Simulation summary

According to HSE06+D3, an ultrathin sheet of ReSeTe [P-1, triclinic] (2-layer stack) has an energy of cleavage of 0.3 J m⁻².

According to HISS+SOC, TaNb2Mo3 [Cmmm, orthorhombic] has a calculated energy gap of 0.0 eV.

At the GGA-PBEsol level, a (010) slab of CaNiAl [Pbcm, orthorhombic] (15.0 Å slab) shows a work function of 3.1 eV.

At the BEEF-vdW level, a (110) slab of Heusler ErPd2In (4.7 Å slab) (remark: doubtful: it includes the strain energy of another functional's geometry) shows a surface energy of 0.7 J m⁻².